Simulation summary

Q: What does r²SCAN+rVV10 give for the reaction Ti-O + NH3 → Ti-NH2 + H-O of one molecule with one Ti-O bond in amorphous-phase SrTiO3 (at one 1.92 Å bond picked as typical, with the attacked Ti bonded to 5 O, and the leaving O to 3 Ti and 2 Sr at angles of 84°, 92°, 102° and 114° to the bond, at the transition state) (remark: a learned potential made the glass; other bonds change too; the attacked bond doesn't fully break)?
A: The imaginary wavenumber with the rest of the glass held still is 536 cm-1, the distance from the attacked Ti to the leaving O is 2.11 Å, the distance from the attacked Ti to the molecule's N is 2.38 Å, the distance from the molecule's N to the transferred H is 1.36 Å and the distance from the leaving O to the transferred H is 1.13 Å.

Q: What does r²SCAN+rVV10 give for the reaction Te-O + H2O → Te-OH + H-O of one molecule with one Te-O bond in amorphous-phase TeO2 (at the saddle point for breaking a typical 2.02 Å bond between the Te under attack (4 O neighbors) and the leaving O (2 Te neighbors, bond angle 119°)) (remark: a learned potential made the glass; the attacked bond doesn't fully break)?
A: The imaginary wavenumber with the rest of the glass held still is 714 cm-1, the distance from the attacked Te to the leaving O is 2.18 Å, the distance from the attacked Te to the molecule's O is 2.20 Å, the distance from the molecule's O to the transferred H is 1.28 Å and the distance from the leaving O to the transferred H is 1.14 Å.

Task: estimate the r²SCAN+rVV10 result for the reaction Si-CH3 + H2S → Si-SH + CH4 of one molecule with one Si-CH3 bond in porous OSG low-k dielectric (SiCOH) with Si:CH3 = 3:2 (represented by Si27C18O45H54) (at one 1.84 Å bond picked for a low product, with the attacked Si bonded to 3 O and 1 C, and the leaving C to 3 H and 1 Si at angles of 109°, 111° and 113° to the bond, at the transition state) (remark: the glass is a bond-switching model).
Answer: imaginary wavenumber with the rest of the glass held still 877 cm-1, distance from the attacked Si to the leaving C 2.24 Å, distance from the attacked Si to the molecule's S 2.65 Å, distance from the molecule's S to the transferred H 1.80 Å and distance from the leaving C to the transferred H 1.28 Å

Task: estimate the r²SCAN+rVV10 result for the reaction S-S + H2O → S-OH + H-S of one molecule with one S-S bond in amorphous-phase GeS2 (at one 2.05 Å bond picked as typical, with the attacked S bonded to 1 S and 1 Ge, and the leaving S to 1 S and 1 Ge at an angle of 101° to the bond, at the transition state) (remark: a learned potential made the glass; the highest of 2 saddles).
Answer: imaginary wavenumber with the rest of the glass held still 584 cm-1, distance from the attacked S to the leaving S 2.07 Å, distance from the attacked S to the molecule's O 2.11 Å, distance from the molecule's O to the transferred H 1.89 Å and distance from the leaving S to the transferred H 1.40 Å